Calculated properties

[hybrid DFT (HSE06)] SiO2 on Si(110), added O atom (bonded to 2 Si at 1.62 Å with an angle of 136°; 0.3 Å into the Si from the interface) at interstitial O (charge 0; 0.3 Å into the Si from the interface) in a stack (remark: one small model of the interface): net charge on O from ground-state IAO population analysis = -0.89 e